Calculated properties

rev-vdW-DF2 predicts that cyclo[C(CH2CH3)(SiCl3)CHCHCHCH]* → cyclo[C(CH2CH3)(SiCl2)CHCHCHCH]* + Cl* on Ni-terminated δ-Ni2Si(100) (axes b < a < c) has a Si–Cl distance in the transition state, breaking bond of 2.12 angstrom, an absolute value of the transition-state imaginary frequency, frozen slab of 86 cm^-1, a net QTAIM charge on the adsorbate in the transition state of -0.30 e and a ΔE_ZPE‡ for the forward reaction of 0.00 eV.
B2GP-PLYP-D3(BJ)//ωB97X-D3(BJ) predicts that the gas-phase dissociative ionization e⁻ + SnEt3Cl → SnEt3⁺ + Cl + 2 e⁻ (remark: not checked against measurements) has a thermochemical threshold at 0 K of 10.35 eV.
r2SCAN on r2SCAN+rVV10 geometries predicts that a Cl atom (bonded to Si, and to Rh of the surface; one of 4 alike) of intact adsorbed Si2Cl6 on adsorbate-free Rh(111) (coverage 1.01 per nm²) (remark: at best metastable, as a reacted form is lower) has a ground-state Bader charge of Cl of -0.70 e, a Bader atomic charge q(Cl) in the core-hole final state, hole charge counted of -0.13 e and an increase in the adsorbate's Bader electron population with the core hole (an overestimate of the charge transfer) of 0.64.
harmonic transition-state theory on RPBE//rev-vdW-DF2 gives SiH3F* → SiH3* + F* on the Si-terminated tetragonal MoSi2(112) surface a log10 of the forward rate constant in s⁻¹ at 200 °C of 2.8, a log10 of the forward rate constant in s⁻¹ at 300 °C of 4.4, a log10 of the forward rate constant in s⁻¹ at 400 °C of 5.5, a log10 kb (s⁻¹ per site, unit coverages) at 300 °C of -5.4 and a log10 of the probability of reaction per surface impingement from the gas at 300 °C of -11.5.
LAK predicts that Al on Ti's site in a stack of amorphous HfO2 between TiN(001) electrodes (in the electrode's outer plane at interface 1, at a site bonded to 5 N + 1 O, 8.6×10¹³ per cm²) (remark: one site in one model; not checked against measurements) has a defect formation energy, Fermi level at that of the electrode, fcc Al and hcp Ti references of 1.51 eV.
r2SCAN+rVV10 gives an unsupported (111) nanosheet comprising 2 cationic layers of m-Hf0.5Zr0.5O2 (P21/c) (Hf and Zr in alternate planes, with 4 H2O taken up on each face per 49 Å² cell) (remark: not checked against measurements; sensitive to the arrangement of H) an average nearest-neighbour bond length in cation plane 1 starting from the higher-vacuum-level face of 2.134 angstrom and an average nearest-neighbour bond length in cation plane 2 starting from the higher-vacuum-level face of 2.134 angstrom.
RPBE + dilute-defect thermodynamics predicts that a Ti-on-Si antisite defect (Ti_{Si}) in Ti5Si3 (titanium silicide) [P6_3/mcm] (remark: not checked against measurements) has an E_f,eff (low T, stoichiometric composition) of 1.46 eV.
HSE06 on r2SCAN geometries predicts that a Zn atom (bonded to 4 O; 2.52 Å from the defect) at interstitial H (charge -1; as H on metal; nearest metals Ga at 1.5 Å, Zn at 2.5 Å, In at 2.5 Å, Ga at 3.0 Å and Zn at 3.4 Å) in amorphous In-Ga-Zn oxide (In:Ga:Zn = 1:3:2) (remark: such values missed their lab check; a learned potential made the glass; usually not the lowest form at this charge) has a ⁶⁷Zn NMR quadrupolar coupling parameter C_Q of -9.8 MHz.
CCSD(T)//ωB97X-D3(BJ) gives the gas-phase dissociative ionization e⁻ + CF2CFCF2 → CF2=C=CF2 + F⁺ + 2 e⁻ (parent molecule: pentafluoroallyl radical) (remark: not checked against measurements) a thermochemical threshold at 0 K of 19.95 eV.
DFT-LDA predicts that N-doped anatase TiO2 (2 N on O sites and 1 O vacancy per 16 formula units) (lowest arrangement found, stress-free) (remark: the same calculation in r2SCAN+rVV10 missed its lab check; these methods wrongly put other TiO2 phases below rutile) has a relative phase energy E − E(rutile) of -55.5 meV per formula unit.
rev-vdW-DF2 gives *NHN → *NH + *N over Ru(10-11) (remark: this method missed its lab check) an activation energy (Ea) relative to the adsorbed reactant state of 0.50 eV.
RPBE on rescaled r2SCAN geometries predicts that the O interstitial (O_{i}) in TaN (tantalum nitride) [P-62m] (most stable site, O next to 4 Ta and 6 N, O taken from H2O with release of H2) (remark: not checked against measurements) has a heat of solution without zero-point correction of 0.71 eV and a ZPE-corrected solution energy (ZPE from r2SCAN) of 0.54 eV.
r2SCAN-D4/SMD//B3LYP-D4 gives P–F bond cleavage in [PH(O)2–F]⁻ via acid hydrolysis with aqueous H3O⁺ (3 further explicit waters, etchant at 1 mol/L, associative path) (remark: this method missed its lab check; probably too high, as the hydronium must stay beside the bond) an overall free-energy barrier ΔG‡ (25 °C, largest climb from the reactants or any earlier minimum) of 84.8 kJ mol⁻¹ and a log10(k_Eyring/s⁻¹) per bond at 25 °C with 1 mol/L etchant of -2.1.
r2SCAN+rVV10 predicts that MeNH2 adsorbed on bare Co(0001) (coverage 1.19 per nm², intact) has a total Bader charge summed over the adsorbate atoms, net of nuclear charge of 0.08 e, a work function shift upon adsorption of -1.18 eV and an adsorbate magnetic moment, Hirshfeld spin analysis, magnitude of 0.04 μ_B.
r2SCAN-D4//ωB97X-D3(BJ) gives the electron-induced heterolytic cleavage HfClBr2 → HfBr2⁺ + Cl⁻ in the gas phase (remark: not checked against measurements) a thermochemical threshold at 0 K of 9.07 eV.
r2SCAN-D4//ωB97X-D3(BJ) gives the electron-induced heterolytic cleavage SbF2Cl → SbFCl⁺ + F⁻ in the gas phase (remark: not checked against measurements) a thermochemical threshold at 0 K of 10.01 eV.
harmonic transition-state theory on r2SCAN+rVV10//rev-vdW-DF2 gives the reaction (CH3)2NNH2* + O* → CH3N(CH2)NH2* + OH* on the W(110) surface (remark: the same calculation in rev-vdW-DF2 missed its lab check on barriers) a log10 of the site-normalized forward rate constant in s⁻¹ at unit coverages, 200 °C of -1.8, a log10 of the site-normalized forward rate constant in s⁻¹ at unit coverages, 300 °C of 0.7, a log10 of the site-normalized forward rate constant in s⁻¹ at unit coverages, 400 °C of 2.4 and a log10 kb (s⁻¹ per site, unit coverages) at 300 °C of 3.7.
GGA-PBEsol predicts that a vacancy of Ge next to interstitial H in diamond-cubic Ge [Fd-3m] (at the measured lattice, charge -3, C3v symmetry) (remark: the cell may be too small) has a d(H–Ge) at the defect (64-atom host supercell, 1 k-point) of 1.574 angstrom.
transition-state theory with Eckart tunneling on ωB97M-V//ωB97X-D3(BJ) predicts that the gas-phase conversion of SiH4 to SiH3Cl via protonolysis by HCl with release of H2 (remark: this method missed its lab check on rates) has a log10 of the per-collision reaction probability at 100 °C in the high-pressure limit of -24.5, a log10 of the per-collision reaction probability at 200 °C in the high-pressure limit of -19.9, a log10 of the per-collision reaction probability at 300 °C in the high-pressure limit of -16.9 and a log10 of the per-collision reaction probability at 400 °C in the high-pressure limit of -14.7.
CCSD(T)//ωB97X-D3(BJ) gives the gas-phase dissociation BMe2(OAc) → BMe(OAc) + CH3 (remark: not checked against measurements) a ΔE_diss(0 K) of 3.50 eV.
HSE06+rVV10 on r2SCAN+rVV10 geometries predicts that one Ta atom on a free-standing pristine WS2 monolayer with the trigonal prismatic 1H structure (where it lands, in a periodic sheet of 81 atoms) has a HOMO energy referenced to vacuum at the atom-bearing face of -4.67 eV and an energy of the lowest unoccupied state referenced to the atom-side vacuum level of -3.74 eV.
r2SCAN meta-GGA gives LiTaO3 (lithium tantalum oxide) [R3c] (LiNbO3-type structure, in shear on (0001) along [1-100], other stresses relaxed) a strain normal to the shear plane at 1.4% shear strain of 0.0 %, a strain normal to the shear plane at 3.5% shear strain of 0.1 %, a strain normal to the shear plane at 7% shear strain of 0.4 %, a strain normal to the shear plane at 10.5% shear strain of 0.8 %, a strain normal to the shear plane at 12.2% shear strain of 1.2 % and a strain normal to the shear plane at 14% shear strain of 1.6 %.
HSE06 on r2SCAN+rVV10 geometries gives monolayer H-MoTe2 on a polar monolayer of α-In2Se3 (2×2 on √3×√3 cells, rotated by 30°, the polar layer strained to fit, the polar layer's dipole towards H-MoTe2, which lies on its fourfold side) (remark: not checked against measurements) a valence band offset (H-MoTe2's edge minus the polar layer's) of 0.411 eV, a valence band edge of H-MoTe2 relative to the vacuum below the polar layer of -6.619 eV, a conduction band offset (H-MoTe2's edge minus the polar layer's) of 0.316 eV and a conduction band edge of H-MoTe2 relative to the vacuum below the polar layer of -5.094 eV.
DFT-LDA gives tetragonal (P42/nmc) HfO2 (clamped to the polar phase's (101) plane at -1% biaxial strain, in its own lowest orientation) (remark: the same calculation in r2SCAN+rVV10 missed its lab check; functionals disagree widely) a one third of the trace of the static dielectric tensor at fixed strain of 47.3, an out-of-plane static permittivity at fixed strain, fourfold axis about 45° from the film normal of 44.2, a lowest principal static dielectric constant at constant strain of 18.0, a middle principal static relative permittivity at fixed strain of 57.3 and a largest principal static relative permittivity ε^S of 66.7.
a collision-limit estimate on PBE0-D3(BJ) gives the gas-phase reaction Al(NMe2)2(OH) → Al(NMe2)2 + OH (remark: not checked against measurements) a log10 of the upper limit to the high-pressure-limit rate constant (s⁻¹) at 200 °C of -39.0, a log10 of the upper limit to the high-pressure-limit rate constant (s⁻¹) at 300 °C of -29.1 and a log10 of the upper limit to the high-pressure-limit rate constant (s⁻¹) at 400 °C of -22.2.
LAK on r2SCAN geometries predicts that a Ga atom (bonded to 6 O; 3.79 Å from the defect) at an O vacancy holding one H (charge -1; as H on metal; the missing O was bonded to 2 In and 1 Ga; nearest metals Ga at 1.8 Å, In at 2.2 Å, In at 2.2 Å, Ga at 3.4 Å and In at 3.5 Å) in a-In–Ga–Zn–O with cation ratio In:Ga:Zn = 2:3:1 (remark: such values missed their lab check; a learned potential made the glass; it may ionize in a larger cell; metals trap two of the electrons, and in HSE06 such forms are almost never as stable as charge +1; includes a lasting rearrangement of the glass) has a ⁷¹Ga quadrupolar coupling constant C_Q of 9.2 MHz.
harmonic transition-state theory on RPBE//rev-vdW-DF2 gives the reaction HI* + O* → OH* + I* on Ni/Si-terminated NiSi(010) (axes b < a < c) (remark: a lower minimum lies just before the saddle) a log10 of the site-normalized forward rate constant in s⁻¹ at unit coverages, 200 °C of 11.4, a log10 of the site-normalized forward rate constant in s⁻¹ at unit coverages, 300 °C of 11.5 and a log10 of the site-normalized forward rate constant in s⁻¹ at unit coverages, 400 °C of 11.7.
r2SCAN+rVV10//rev-vdW-DF2 predicts that Si2H6(ads) → 2 SiH3(ads) on Mo(110) with 10.7 preadsorbed O atoms per nm² (1.12 nm² cell) (remark: not checked against measurements; the layer rearranges into a higher form than its reference, and a lower one may exist; an adsorbate has partly split; an adsorbed state may be short-lived; it may split as it lands; the layer has a lower arrangement that the search missed) has a reaction energy E_rxn, non-interacting separate adsorbates of -1.68 eV.
r2SCAN on r2SCAN+rVV10 geometries predicts that the adsorbed product of the step O-H* + Hf(NEtMe)4 → O-Hf(NEtMe)3* + HNEtMe on (101) surface of α-cristobalite SiO2 with a single-silanol density of 4.9 nm⁻² (coverage 0.61 per nm²) (remark: the product may have lower forms) has an adsorbate-induced vacuum level shift relative to the adsorbate-free surface of -0.43 eV.
HSE06 on r2SCAN geometries gives an In atom (bonded to 4 O at 2.00 to 2.10 Å) in a-In–Ga–Zn–O with cation ratio In:Ga:Zn = 2:2:1 (defect-free, quenched sample 4) (remark: such values missed their lab check, which had only other elements; a learned potential made the glass) an indium-115 quadrupolar coupling C_Q of -354 MHz.
r2SCAN+rVV10 gives the etch step (*Ge)(*GeF)(*Si)SiF + HF(g) → (*Ge)(*Si)SiF2 + *GeHF (HF breaking the Si-Ge dimer bond) on Si0.5Ge0.5(100)-(2×1) slab with every dimer atom bonded to a single F (at a site where one Si atom starts bonded to F at 1.59, Si at 2.36, Ge at 2.39, Ge at 2.47 Å, 1.22 nm² cell) (remark: not checked against measurements; one random arrangement of the alloy) an adsorption energy of the unreacted molecule (negative = exothermic) of -0.50 eV and a ΔE_rxn (separated reactants → product) of -1.78 eV.
r2SCAN+rVV10 gives ZnMe2 adsorbed on hydroxylated β-Ga2O3(010), with 5.8 terminal OH and 5.8 bridging OH per nm² (coverage 0.73 per nm², intact) (remark: at best metastable, as a reacted form is lower in r2SCAN+rVV10) a shortest bond length between an Zn atom of the adsorbate and an O atom of the surface of 2.31 angstrom and a largest change in Zn-C bond length on adsorption of 0.044 angstrom.